DFT results

Q: What does r2SCAN+U give for Ba$_{2}$NiUO$_{6}$ in Fm$\bar{3}$m, #225?
A: The bulk over shear modulus is 2.12, the longitudinal sound speed is 5.18 km/s, the transverse sound speed is 2.78 km/s, the mean sound speed is 3.11 km/s, the Debye temperature is 379 K and the minimum lattice thermal conductivity is 1.0 W/(m K).

Task: estimate the DFT-r2SCAN result for Y$_{6}$ZnSe$_{2}$S$_{3}$ in C2/m, #12 (remark: metallic, and in good metals electrons carry most of the heat).
Answer: bulk over shear modulus 1.60, longitudinal sound speed 5.33 km/s, transverse sound speed 3.12 km/s, mean sound speed 3.46 km/s, Debye temperature 363 K and minimum lattice thermal conductivity 0.80 W/(m K)